First-principles data

compound, symmetry, case, method, remark, result, measured
NiAs-type nickel polonide(10-10) slab, -, 14.4 Å thick layer, LDA, -, average DOS within approximately ±0.2 eV of the Fermi level 0.693 states/eV per atom, -
Cs3Ag2Cl3Br2, I4/mmm, "(100) surface, 10.2 Å film", PBEsol, -, ionisation energy 4.98 eV, -
triclinic Mg4ZnSTe2Se2, P1, -, r²SCAN+rVV10, -, ΔE_mix vs. P1 Mg4ZnSSe4 and P1 Mg4ZnSTe4 14.71 meV/atom, -
tetragonal Sc4Ru3Fe(100) slab, I4/mmm, 6.7 Å thick layer, HSE06, doubtful, magnetization M 0.58 μB/atom, -
rhombohedral ordered Hf0.25Zr0.75Se2, R-3m, "2D form, 2-layer stack", rev-vdW-DF2, -, theoretical E_g (direct) 0.388 eV, -
hexagonal ZrZn3(0001) slab, P6_3/mmc, 10.8 Å thick layer, WC, -, average DOS within approximately ±0.2 eV of the Fermi level 0.680 states/eV per atom, -
tetragonal Ta12VMo11C4N12, I4mm, -, PBEsol, -, average DOS within approximately ±0.4 eV of the Fermi level 0.440 states/eV per atom, -
rhombohedral Pb2SnBr6, R-3m, "Pb_Br^{×} (site 2 of 3), supercell size: 36 atoms", r²SCAN+rVV10, -, net spin magnetic moment per cell 3 μ_B, -
cubic LiScPdSn, F-43m, "Pb_Sn, sublattice concentration 1/8", LDA, doubtful: it includes the strain energy of another functional's geometry, substitution energy 0.75 eV, -
tetragonal ordered SrS0.2Se0.8, I4/mmm, "Va_Se^{×} (site 1 of 2), 30-atom cell, μ_i = μ_i(pure element)", r2SCAN, -, E_form 5.18 eV, -
monoclinic Mn3Fe4(110) slab, C2/m, 3.8 Å thick layer, HSE06, -, theoretical energy gap 0.00 eV, -
orthorhombic calcium metagermanate perovskite(001) slab, -, 10.5 Å thick layer, PBEsol, -, ionisation energy 6.16 eV, -
SrSeO3, P21/m, "(001) surface, 18.7 Å film", HSE06, -, ionisation energy 6.43 eV, -
orthorhombic Cu2SiSSe2(100) slab, Cmc2_1, 11.4 Å thick layer, HSE06, -, E_vac − E_CBM 3.32 eV, -
monoclinic lithium metaniobate (LiNbO3), Pm, "Hf_Nb, sublattice concentration 1/6", TM, -, theoretical width of the largest electronic gap close to E_F 1.496 eV; theoretical E_LUMO − E_HOMO 0.594 eV, "undoped LiNbO3 (R3c): optical gap = 3.72 eV (single crystal, nominally pure, congruent composition (Li-deficient), optical transmission edge)"
triclinic In2Ga6AsSb7, P1, "Mg_In (site 2 of 2), sublattice concentration 1/6", PET-MAD-S 1.6 (machine-learned potential), -, substitution energy -0.08 eV, -